First-principles data

formula, case, method, remark, O 1s binding energy shift relative to O bonded to N in gas-phase Co(CO)3(NO) (work function of the adsorbate-free surface added) [eV], "O 1s BE shift, initial-state part (adsorbate-free surface WF added, reference: O bonded to N in gas-phase Co(CO)3(NO)) [eV]", "O 1s BE shift due to final-state effects, referenced to O bound to N in Co(CO)3(NO) vapor (WF of the adsorbate-free surface added to the BE) [eV]"
pristine copper (111) substrate, "O atom (bonded to N, and to Cu of the surface) of intact adsorbed Co(CO)3(NO), coverage = 1.14/nm2", r2SCAN ΔSCF on r2SCAN+rVV10 geometries, not checked against measurements, -5.11, -1.82, -3.29